{"compound": "KPrS₂", "space_group": "R3̄m, #166", "method": "r2SCAN+rVV10", "nearest neighbours (Pr–S) [Å]": 2.88, "nearest neighbours (K–S) [Å]": 3.21}